DFT results

HfZrO4 [Pc], Ga on Hf's site next to a vacancy of O, on the O site with 2 Hf + 1 Zr neighbours at a mean 2.11 Å, net spin 0 μB at charge -1 and 1 μB at charge -2
functional: DFT (r2SCAN)
remark: such energies were too low in their lab check
E_opt (vertical), electron photoionization to the conduction band from charge -2: 1.03 eV

bixbyite indium(III) oxide [Ia3̄], defect pair of a zinc substitutional on indium and a missing indium atom (ZnIn–VIn), on the In site with 6 O neighbours at a mean 2.18 Å and the In site with 6 O neighbours at a mean 2.19 Å, net spin 2 μB at charge 0 and 1 μB at charge -1
functional: HISS
remark: a lower electronic state was found; such values missed their lab check
E_opt (vertical), electron photoionization to the conduction band from charge -1: 3.20 eV

β-gallium(III) oxide, defect pair of hydrogen in an interstitial position and an oxygen self-interstitial (Hᵢ–Oᵢ), net spin 1 μB at charge 0 and 0 μB at charge -1, in a metastable form at charge -1
functional: hybrid DFT (HSE06)
remark: one charge is never the lowest (negative U); such energies were too low in their lab check
E_opt (vertical), electron photoionization to the conduction band from charge -1: 3.47 eV

monoclinic ZrO2 [P21/c], Ni on Zr's site, net spin 2 μB at charge 0 and 1 μB at charge -1
functional: DD-r²SCAN
remark: the same atoms are lower as another defect; the host also self-traps holes; such values missed their lab check
E_opt (vertical), hole photoionization to the valence band from charge 0: 2.89 eV

rutile titania [P4₂/mnm], magnesium substitutional on titanium (MgTi), net spin 0 μB at charge 0 and 1 μB at charge -1, in a metastable form at charge -1
functional: hybrid DFT (HSE06)
remark: the same atoms are lower as another defect; one charge is never the lowest (negative U); depends on the cell's size; such energies were too low in their lab check
E_opt (vertical), electron photoionization to the conduction band from charge -1: 1.37 eV

baddeleyite-type hafnia, oxygen divacancy (VO–VO), on the O site with 4 Hf neighbours at a mean 2.20 Å and the O site with 4 Hf neighbours at a mean 2.20 Å, net spin 0 μB at charge -2 and 1 μB at charge -3
functional: HISS
remark: the spin is unsure; a lower electronic state was found; such values missed their lab check
E_opt (vertical), electron photoionization to the conduction band from charge -3: 0.81 eV

corundum (aluminum oxide), defect pair of a gallium substitutional on aluminum and hydrogen in an interstitial position (Ga_{Al}–Hᵢ), net spin 0 μB at charge +1 and 1 μB at charge 0, in a metastable form at charge 0
functional: hybrid DFT (HSE06)
remark: one charge is never the lowest (negative U); such energies were too low in their lab check
E_opt (vertical), electron photoionization to the conduction band from charge 0: 3.10 eV
E_em^vert (h⁺ capture, initial q = 0): 5.02 eV